Calculated properties

r2SCAN gives rhombohedral PdNi (R-3m) a density of states within about 0.2 eV of the Fermi level of 0.580 states/eV per atom, a mean Fermi velocity of 4.935 10⁵ m/s, a spin polarisation near the Fermi level of -49.62 % and a largest spin moment on one atom of 1.019 μB.
LDA predicts that orthorhombic CoVSe₄ (Cmmm) (P = 10 GPa) has a density of states within about 0.2 eV of the Fermi level of 0.679 states/eV per atom.
WC predicts that Ti2CSn MAX phase (P63/mmc) has a density of states within about 0.2 eV of the Fermi level of 0.458 states/eV per atom.
revTPSS gives rhombohedral HfZr₂Nb₂N₅ (R3m) (under biaxial strain of +1.6% in the (0001) plane, other dimensions fixed) a density of states within about 0.2 eV of the Fermi level of 0.363 states/eV per atom.
r2SCAN predicts that orthorhombic ZrCr₃N₄ (Cmmm) (P = 9 GPa) has a density of states within about 0.2 eV of the Fermi level of 0.177 states/eV per atom, a spin polarisation near the Fermi level of -17.93 % and a largest spin moment on one atom of 2.791 μB.
PW91 predicts that hexagonal MgNb₂ (P6₃/mmc) has a density of states within about 0.2 eV of the Fermi level of 0.754 states/eV per atom.
r2SCAN gives hexagonal Co₂AgAu (P-6m2) (ε_[1-100] = +1.5%, uniaxial) a density of states within about 0.2 eV of the Fermi level of 0.639 states/eV per atom, a spin polarisation near the Fermi level of -56.62 % and a largest spin moment on one atom of 2.049 μB.
WC gives rhombohedral Cd₂AsCl (R-3m) (P = 6 GPa) a density of states within about 0.2 eV of the Fermi level of 0.204 states/eV per atom and a mean Fermi velocity of 6.228 10⁵ m/s.
PBEsol predicts that Ir (iridium) has a density of states within about 0.2 eV of the Fermi level of 0.911 states/eV per atom, a mean Fermi velocity of 7.894 10⁵ m/s, a shear modulus (Hill average) of 241.7 GPa, a Young's modulus (Hill average) of 601.0 GPa, an elastic constant C11 of 647.5 GPa and an elastic constant C12 of 261.4 GPa. In the lab, it shows a shear modulus of 200 GPa, a Young's modulus of 524 GPa (fcc), a C11 of 580 GPa (fcc, 298 K) and a C12 of 242 GPa (single crystal, 300 K).
LDA predicts that BaLaMn2O6 (P4/mmm) (spins alternating (001) planes) has a density of states within about 0.2 eV of the Fermi level of 0.120 states/eV per atom and a largest spin moment on one atom of 2.709 μB.
PBE predicts that hexagonal Pt₆TiSi₂ (P-6) ((0001) plane strained biaxially by -2%) has a density of states within about 0.2 eV of the Fermi level of 0.223 states/eV per atom, an energy relative to the unstrained cell of 6.488 meV/atom and a mean in-plane stress, positive in tension of -3.625 GPa.
MS2 predicts that orthorhombic Nb₂CSi (Pmmn) has a density of states within about 0.2 eV of the Fermi level of 0.519 states/eV per atom.
PBEsol gives Ti₂AlC MAX phase (P = 3 GPa) a density of states within about 0.2 eV of the Fermi level of 0.344 states/eV per atom.
PBEsol predicts that hexagonal PbBi₅ (P-62m) (remark: doubtful) has a density of states within about 0.2 eV of the Fermi level of 0.560 states/eV per atom.
GFN1-xTB (tight binding) gives monoclinic SnSi₆C₃ (Cm) (P = 3 GPa) a density of states within about 0.2 eV of the Fermi level of 0.324 states/eV per atom.
LDA (VWN) predicts that trigonal Au₂In₂Bi (P3m1) has a density of states within about 0.2 eV of the Fermi level of 0.420 states/eV per atom.
PBEsol gives CeLaRu4 (F-43m) (at 12 GPa) (remark: doubtful) a density of states within about 0.2 eV of the Fermi level of 0.884 states/eV per atom.
r2SCAN gives tetragonal MoRu (P4/mmm) a density of states within about 0.2 eV of the Fermi level of 1.019 states/eV per atom and a mean Fermi velocity of 6.164 10⁵ m/s.
LDA predicts that orthorhombic CoNiGeSi (Pmc2₁) (ε_[100] = -1.5%, uniaxial) has a density of states within about 0.2 eV of the Fermi level of 0.378 states/eV per atom.
LDA predicts that an atomically thin sheet of ZrSnSe₂Te₂ (remark: doubtful) has a density of states within about 0.2 eV of the Fermi level of 0.253 states/eV per atom.
PBEsol predicts that tetragonal TiZrC₂ (P4/mmm) has a density of states within about 0.2 eV of the Fermi level of 0.158 states/eV per atom and a mean Fermi velocity of 4.832 10⁵ m/s.
RPBE gives monoclinic CoGeTe₂ (C2/m) a density of states within about 0.2 eV of the Fermi level of 0.895 states/eV per atom and a mean Fermi velocity of 4.446 10⁵ m/s.
optB86b-vdW gives cubic ScSi₃ (Pm-3m) (in the ScGa₃ lattice) (remark: doubtful) a density of states within about 0.2 eV of the Fermi level of 0.464 states/eV per atom and a mean Fermi velocity of 6.948 10⁵ m/s.
PBE predicts that rhombohedral HfZrCN (R3m) has a density of states within about 0.2 eV of the Fermi level of 0.246 states/eV per atom and a mean Fermi velocity of 8.368 10⁵ m/s.